* single Si adatom on Si(100)-(2×1), with one Cl on each dimer atom: HSE06+D3(BJ)//r2SCAN+rVV10 (remark: not checked against measurements; the adatom is metastable, as it's lower once it enters or rearranges the surface; D3's coefficients switch near this geometry) adsorption energy relative to the free atom (negative = bound) -2.143 eV